Ru2VO6 (P-421m, no. 113)
functional: DFT (PBEsol)
atomic volume: 10.0 A^3/atom